According to r2SCAN, a (010)-oriented Sb4SeTe5 surface in Cm, no. 8 (8.5 Å thin film) has an IP of 4.99 eV.
At the PBEsol level, a 2D sheet of GaInAl2Se4 (remark: doubtful) shows an IP of 5.94 eV.
At the WC level, a (11-20)-oriented NbTaNa2O6 surface in R-3, no. 148 (11.1 Å thin film) shows an IP of 6.20 eV.
At the PBE level, the (100) surface of ScTaO4 (scandium tantalate) in Cmmm, no. 65 (13.3 Å thin film) shows an IP of 6.73 eV.
According to HSE06, a chlorine atom occupying an iodine lattice site in a sheet of MgI2 (magnesium iodide) (1 in every 24 substituted) has an IP of 7.15 eV.
According to PBE, the (11-20) surface of rhombohedral BiAlO3 in R3c (10.8 Å film) has an IP of 5.72 eV.
According to HSE06@PBE, a sheet of H4CdZnO4 in P2/m (1 layer) has an IP of 5.53 eV.
At the LDA level, a (11-20)-oriented CuPt-ordered GaInP2 surface in R3m, no. 160 (7.9 Å thin film) shows an IP of 5.24 eV.
According to r2SCAN, a 2D sheet of BiSbTe3 in P2_1/m, no. 11 (1L) has an IP of 5.28 eV.
According to PBEsol, the (11-20) surface of Ga4AlP2As3 in R3m (3.9 Å film) has an IP of 5.44 eV.
According to PBEsol, the (010) surface of FeSbS in P21/c (11.7 Å film) (remark: doubtful) has an IP of 4.80 eV.
At the HSEsol level, a 2D sheet of SnTe (tin monotelluride) in R-3m, no. 166 (2-layer stack) (remark: doubtful: the step to a band edge, which was taken from another method's bands, may not hold here) shows an IP of 4.46 eV.
According to optB86b-vdW, a 2D sheet of WS2 (tungsten disulphide) has an IP of 5.88 eV.
At the HSE06@PBE level, a (0001)-oriented α-gallia surface (9.0 Å thin film) shows an IP of 8.28 eV.
In experiments on SnO (P4/nmm), the ionisation energy is 4.65 eV (film, p-type, measured in air, photoelectron spectroscopy in air). According to HSE06@PBE, a 2D sheet of SnO (stannous oxide) in Pbcm, no. 57 (2-layer stack) has an IP of 5.63 eV.
At the r2SCAN level, a 2D sheet of SnTiS4 in P2/m, no. 10 (2-layer stack) shows an IP of 6.67 eV.